Simulation summary

Q: What does LAK on r2SCAN geometries give for a Zn atom (bonded to 4 O; 3.28 Å from the defect) at an O vacancy holding one H (charge +1; as H on metal; the missing O was bonded to 1 Ga and 3 Zn; nearest metals Zn at 1.8 Å, Zn at 1.8 Å, Zn at 2.2 Å, Ga at 2.7 Å and Zn at 3.3 Å) in amorphous In-Ga-Zn oxide (In:Ga:Zn = 1:1:2) (remark: such values missed their lab check; a learned potential made the glass)?
A: The nuclear quadrupole coupling constant C_Q of ⁶⁷Zn is -22.6 MHz.